Formula  Symmetry  Case  Theory  Maximum spin magnetic moment on a single atom [μ_B]
K6MnTe4  P63mc  -  r²SCAN+rVV10  4.519
K2TiSnO6  P4mm  -  HISS  0.574
MgMnF4  C2/c  (110) facet, 9.2 Å thick film  r²SCAN+rVV10  4.445
BaVS3  C2221  (110) facet, 11.4 Å thick film  DFT-HSE06  1.028